Cu5Si2S (P21/m)
functional: r²SCAN
net magnetization: 0.00 Bohr magnetons per atom

SrIn2GeO6 (Fdd2)
functional: r²SCAN
net magnetization: 0.00 Bohr magnetons per atom

AgCd2FeTe4 (I-42m, No. 121)
functional: r2SCAN+rVV10
net magnetization: 0.00 Bohr magnetons per atom

NbFe2Rh3 (P4/nmm, No. 129)
functional: r²SCAN
net magnetization: 0.00 Bohr magnetons per atom

Si3As4 (P-43m, No. 215)
functional: r2SCAN+rVV10
net magnetization: 0.00 Bohr magnetons per atom

InGaO2 (Amm2)
functional: r2SCAN+rVV10
net magnetization: 0.00 Bohr magnetons per atom

Mg3(BO3)2 (R-3c, No. 167)
functional: r²SCAN
net magnetization: 0.00 Bohr magnetons per atom

Cr2SnSe5 (C2/m, No. 12)
functional: r2SCAN+rVV10
net magnetization: 0.00 Bohr magnetons per atom

ThZrNbSb (Cmcm, No. 63)
functional: r²SCAN
net magnetization: 0.00 Bohr magnetons per atom

Ag3(HSeO4)(SeO4) (P1)
functional: r²SCAN
net magnetization: 0.00 Bohr magnetons per atom

Zn5O4 (Pmc21, No. 26)
functional: r²SCAN
net magnetization: 0.00 Bohr magnetons per atom

Zn2Sn2As3P (P-3m1, No. 164)
functional: r2SCAN+rVV10
net magnetization: 0.00 Bohr magnetons per atom

FeVS2Cl2 (Cc)
functional: r2SCAN+D4
net magnetization: 0.00 Bohr magnetons per atom

ZnPtS2 (Pnnm)
functional: r2SCAN+rVV10
net magnetization: 0.00 Bohr magnetons per atom

Ga2IrO5 (P2/m, No. 10)
functional: r2SCAN+rVV10
remark: the magnetic order is undecided
net magnetization: 0.00 Bohr magnetons per atom

Cs2SiSb2 (Ibam)
functional: r²SCAN
net magnetization: 0.00 Bohr magnetons per atom

CeScCdH7 (Pm)
functional: r2SCAN+rVV10
remark: the magnetic order is undecided
net magnetization: 0.13 Bohr magnetons per atom

CsGeI3 (P212121, No. 19)
functional: r²SCAN
net magnetization: 0.00 Bohr magnetons per atom

YTh4CoPd14 (C2/m)
functional: r²SCAN
remark: the magnetic order is undecided
net magnetization: 0.03 Bohr magnetons per atom

MgMn2Rh2P4 (P21/m, No. 11)
functional: r2SCAN+rVV10
net magnetization: 0.00 Bohr magnetons per atom

LaMg2AsS5 (P-1, No. 2)
functional: r2SCAN+rVV10
net magnetization: 0.00 Bohr magnetons per atom

ScPS4 (C2/c)
functional: r2SCAN+rVV10
net magnetization: 0.00 Bohr magnetons per atom

BeFeN2 (I-42d, No. 122)
functional: r²SCAN
net magnetization: 0.00 Bohr magnetons per atom

Ti2VCoZnSi (P-4m2, No. 115)
functional: r²SCAN
remark: the magnetic order is undecided
net magnetization: 0.14 Bohr magnetons per atom